Computed values

Ni2La2I (P-6m2) by r²SCAN+rVV10 → bare intraband plasma frequency ħω_p 2.47 eV, smallest eigenvalue of the unscreened plasma frequency tensor 1.45 eV, lowest bulk plasmon energy 8.04 eV, total solar absorptance of an opaque surface 52 %, luminous transmittance T_lum for a 10 nm thin film 38 %, energy width ΔE of the hyperbolic window 0.00 eV
Sn3Pd2IrSc3 (P-62m) by r²SCAN → real part of the dielectric constant at a wavelength of 633 nm 15, imaginary dielectric function ε_2(633 nm) 27